Ag solute substituting for Pt at the edge dislocation with Burgers vector 1/2⟨110⟩ in Pt in Fm-3m (dislocation with b = 1/2⟨110⟩ lying along ⟨112⟩ in the (111) slip plane, defect–image distance 9.6 Å along the line) was studied in DFT-PBEsol, where its bulk value of the shortest Ag bond length equals 2.78 Å and its Löwdin atomic charge on Ag (bulk) equals 0.44 e.